{"formula": "Al2B2PSb3", "sg": "P-6m2", "xc": "r2SCAN+D3(BJ)", "remark": "doubtful: it relaxed to a cell whose proportions differ from the given one's by over 8%", "N(E) within ~0.2 eV of EF [states/eV per atom]": 0.363}
{"formula": "GaSi", "sg": "Pm-3m", "xc": "LDA+SOC", "remark": "doubtful", "N(E) within ~0.2 eV of EF [states/eV per atom]": 0.450}
{"formula": "CHfNV", "sg": "P3m1", "xc": "rev-vdW-DF2", "remark": "doubtful", "N(E) within ~0.2 eV of EF [states/eV per atom]": 0.173}
{"formula": "NbMoN2", "sg": "P-3m1", "case": "+2% biaxial strain in the (11-20) plane", "xc": "DFT-LDA", "N(E) within ~0.2 eV of EF [states/eV per atom]": 0.419}